Calculated properties

Task: estimate the r2SCAN+U result for Magnéli phase V6O11.
Answer: lowest optical phonon frequency 122 cm-1

Task: estimate the r2SCAN+rVV10 result for Fe1 Gd3 O6 [Cmc21].
Answer: lowest optical phonon frequency 75 cm-1

Q: What does r2SCAN+U give for Hf1 O4 V1 [C2/m]?
A: The lowest optical phonon frequency is 85 cm-1.

Task: estimate the r2SCAN+U result for monoclinic FeAsO4.
Answer: lowest optical phonon frequency 85 cm-1

Q: What does r2SCAN+U give for Fe1 O4 Sb1 [Cmmm]?
A: The lowest optical phonon frequency is 134 cm-1.

Task: estimate the r2SCAN+U result for Ca2 Mn1 O5 Ti1 [Ima2].
Answer: lowest optical phonon frequency 15 cm-1

Task: estimate the r2SCAN+U result for Al4V2O9 [P-3c1].
Answer: lowest optical phonon frequency 83 cm-1

Q: What does r2SCAN+rVV10 give for Sn1 Te1 [Pnma]?
A: The lowest optical phonon frequency is 21 cm-1 and the highest optical phonon frequency for q → 0 including the nonanalytic term is 149 cm-1.

Q: What does DFT (r2SCAN) give for MgFeGaO4 [Imma]?
A: The lowest optical phonon frequency is 119 cm-1.

Q: What does r2SCAN+U give for O4 V1 Zr1 [P2/c]?
A: The lowest optical phonon frequency is 150 cm-1.

Q: What does r2SCAN+rVV10 give for Ag1 In1 S1 Se1 [I212121]?
A: The lowest optical phonon frequency is 4 cm-1 and the highest optical phonon frequency for q → 0 including the nonanalytic term is 331 cm-1.